## wurtzite zinc sulfide (P6<sub>3</sub>mc), started as wurtzite
PBE+D3 results
total energy with respect to the P63mc structure (form 1): 1.90 meV per atom

## 2H-silicon carbide, started as wurtzite
GGA-PBEsol results
remark: doubtful: it includes the strain energy of another functional's geometry
total energy with respect to the P63mc structure (form 1): 3.13 meV per atom